| Crystal | Case | Functional | Remark | Result |
|---|---|---|---|---|
| interstitial O near the interface of Hf0.5Zr0.5O2/SiO2 on Si(001) | 1.5 Å into the amorphous SiO2 from interface 2, the first interface of SiO2 with Hf0.5Zr0.5O2, bonded to 1 O + 1 Si at charge 0, bonded to 2 Si at charge -2 | DFT-HSE06 | one site in one model; the defect moves or rebonds away from this site; its depth differs with its charge; this method missed its lab check | isotropic part of the 17O hyperfine tensor at the atom with the largest spin, charge state -1 -37.4 MHz |
| interstitial O near the interface of amorphous Al2O3 on amorphous InGaZn4O7 | 0.1 Å into the amorphous Al2O3 from interface 1, bonded to 2 O at charge +2, bonded to 2 Al + 3 Zn at charge -2 | DFT-HSE06 | one site in one model; the defect moves or rebonds away from this site; this method missed its lab check | isotropic part of the 17O hyperfine tensor at the atom with the largest spin, charge state -1 -32.4 MHz |
| interstitial O near the a-Al2O3/a-SiO2 interface | 2.0 Å from interface 1 in a-Al2O3, coordinated by 1 Al and 1 O in the +1 charge state and by 3 Al in the -2 charge state | DFT-HSE06 | one site in one model; this method missed its lab check | isotropic part of the 17O hyperfine tensor at the atom with the largest spin, charge state +1 -47.7 MHz |
| Zn_Si near the interface of an a-SiO2 layer on a-InGaZnO4 (model #2) | d = 1.6 Å from interface 2 into a-SiO2, local coordination 4 × O | DFT-HSE06 | one site in one model; this method missed its lab check | isotropic part of the 17O hyperfine tensor at the atom with the largest spin, charge state -1 -52.9 MHz |
| interstitial O near the a-Al2O3/a-InGa3Zn2O8 interface | 0.2 Å from interface 1 in a-InGa3Zn2O8, bonded to 1 O for q = +2 and to 2 Ga + 2 Zn for q = -2 | DFT-HSE06 | one site in one model; this method missed its lab check | isotropic part of the 17O hyperfine tensor at the atom with the largest spin, charge state +2 -42.9 MHz |